Calculated properties

With HSE06 hybrid DFT, we obtain for Lu2MgCrO6 (P-1, triclinic) a calculated minimum direct energy gap of 2.71 eV. With r²SCAN+rVV10, we obtain for Rb4Y3PuSe8 (R-3m, rhombohedral) an effective mass of electrons in the (001) plane of 7.8 m₀. Calculations on Ba3Ge6O12N2 (P-3, trigonal) with r2SCAN meta-GGA yield an EFG Vzz (Ge) of -9.75 ×10²¹ V/m², a η of the EFG at Ge of 0.63, a magnitude of CQ(Ge) of 46.2 MHz, a highest ν_NQR(Ge) of 7.45 MHz, an EFG Vzz (N) of -5.71 ×10²¹ V/m² and a η of the EFG at N of 0.00. With r2SCAN meta-GGA, we obtain for CeHS (P63/mmc) an in-plane (ab) hole effective mass of 8.7 m₀ and a c-axis hole mass mh,c of 3.5 m₀. With r2SCAN meta-GGA, we obtain for AgBiO(AsO4) (C2/c, monoclinic) a nearest-neighbour bond length d(As–O) of 1.70 Å, a nearest-neighbour bond length d(Bi–O) of 2.12 Å and a nearest-neighbour bond length d(Ag–O) of 2.22 Å. Calculations on Cr5FeIr6 (Immm, orthorhombic) with r2SCAN meta-GGA yield an average Cr Bader charge of 0.96 e, an average Fe Bader charge of 0.64 e and an average Ir Bader charge of -0.91 e. Calculations on Nb3Ir4Zn (P4/mmm) with r2SCAN meta-GGA yield an average Nb Bader charge of 1.29 e, an average Ir Bader charge of -1.10 e and an average Zn Bader charge of 0.54 e. Calculations on Tl2PbThS4 (P2/m, monoclinic) with r²SCAN+rVV10 yield a volume per atom of 28 A^3/atom.